Calculated properties

We ran r2SCAN meta-GGA on AlPO<sub>4</sub> in #62 and found that its mean electron mass is 0.47 electron masses. We ran WC on MgCu<sub>2</sub> in #139 (under uniaxial strain of +1.5% in the [100] direction) and found that its density of states within about 0.2 eV of the Fermi level is 0.308 states/eV per atom, its mean Fermi velocity is 10.55 10⁵ m/s and its uniaxial stress, positive in tension is -0.069 GPa. We ran optB88-vdW on B2 ScCd in #221 and found that its volume is 21.8 Å³ per atom. When ZrBr<sub>3</sub> in #193 (+2.4% biaxial strain parallel to (11-20)) is calculated with DFT-LDA (remark: doubtful), the density of states within about 0.2 eV of the Fermi level is 0.471 states/eV per atom.